Compound; Space group; Case; lab value; Method; Remark; Largest single-site spin moment (m_max) [Bohr magnetons]
ordered Ge0.5Si2.5N4; R-3m, no. 166; neutral Si vacancy (4-fold site), 28-site supercell; -; DFT (PBE); doubtful; 0.206
TiBrCl; P4/nmm; (100) surface, 11.5 Å film; -; DFT (PBEsol); -; 1.674
WTi3O8; Cmmm, no. 65; -; -; DFT-LDA; -; 0.000
orthorhombic calcium manganite; -; -; ordered moment = 2.7 μB (perovskite, for Mn, 97% of Mn as Mn4+); DFT (PBE); not the ground state; 2.694
manganese pyrovanadate (010); C2/m, no. 12; 4.3-Å-thick slab; -; DFT-LDA; -; 4.061
LiCrF4; P2/m, no. 10; -; -; DFT (PBEsol); -; 2.319
ordered In0.5GaAl0.5O3; R3, no. 146; Zn on the In site, site fraction 1/4; -; DFT-LDA; -; 0.078
NiZrF6; Fm-3m, no. 225; -; -; r2SCAN+rVV10; -; 1.755
CrPSe4; C2/m; sheet, 2 layers; -; DFT-LDA; -; 3.174
Rb2MnS2; Ibam; -; -; PW91; not the ground state; 4.355
copper metasilicate; Pmma, no. 51; atomically thin sheet, 1L nanosheet; -; DFT-LDA; not the ground state; 0.569
InAl2P3; Imm2, no. 44; neutral P vacancy (next to 2 Al and 2 In), 30-site supercell; -; DFT (PBEsol); -; 0.049
manganese phosphorus trisulfide; C2/m, no. 12; atomically thin sheet, 1L nanosheet; -; HSE06 hybrid DFT; not the ground state; 4.501
Pd3Ru; P6_3/mmc, no. 194; neutral B interstitial, 24-site supercell; -; DFT (PBEsol); doubtful: differences from other cells or methods may come from unequal k-meshes, smearings or other settings; 0.724
tetragonal rutile vanadium dioxide (100); -; 11.3-Å-thick slab; -; DFT (PBEsol); doubtful: differences from other cells or methods may come from unequal k-meshes, smearings or other settings; 0.975
VNbO4; I41md; -; -; r2SCAN+rVV10; -; 1.464
Hf2ZrMoO8; Amm2, no. 38; -; -; WC; -; 1.640
ordered MnSe0.5Te0.5; Cm, no. 8; -; -; r2SCAN+rVV10; -; 4.271
ZrVF6; I4/mmm, no. 139; -; -; r2SCAN meta-GGA; -; 2.216
Cs2CuF6; Fm-3m, no. 225; -; -; DFT (PBEsol); -; 0.464
CrMnAs2; -; (010) film, about 12 Å thick (on the ordered crystal's own axes), with V for the outermost Cr; -; DFT (PBEsol); doubtful; 1.814
Ba2ZrTiO6; P4mm; N substituting for O (next to 1 Ti and 1 Zr), 16.7% N; -; DFT (PBE); doubtful; 0.501
YSc3AlN5; Cm, no. 8; neutral Sc vacancy (site 3 of 3), 50-site supercell; -; DFT (PBEsol); -; 0.158
VCrO2Cl2; Pmm2, no. 25; atomically thin sheet, 3 monolayers; -; LDA+U; -; 2.945